Compound, Space group, System, Theory, Heat of formation [eV/atom]
Mg4Zn4P12ON24, No. 160, -, r²SCAN+rVV10, -0.84
Sc8HTe12, No. 5, ISPIN = 1, r²SCAN+rVV10, -1.31
CsLi4Mg2V3Si12O36, No. 5, -, r2SCAN, -2.88
Zn2Ge3O8, No. 212, -, r2SCAN, -1.78
CaIrGe3, Pm-3n, -, r2SCAN, -0.54
Na9Al3Sb2As4, Ibam, -, r²SCAN+rVV10, -0.59
ZrW2O6, No. 14, -, r2SCAN, -2.61
RhIrPt, No. 63, -, r2SCAN, 0.01
BiAs3O6, P212121, -, r2SCAN, -1.26
Na2GaTeO4F3, No. 74, -, r2SCAN, -2.10
Ca4Cd2As2Se3, P-3m1, -, r²SCAN+rVV10, -1.60
ScSi (scandium monosilicide), No. 141, -, r2SCAN, -0.84
Rb6Cr2Se7, C2, -, r²SCAN+rVV10, -1.04
Ta3WS8, Cm, -, r²SCAN+rVV10, -1.14
CuHgBeInTe4, I-4, -, HSE06, -0.39
Ca2Cd15Al2Si6O32, P-1, -, r2SCAN, -2.15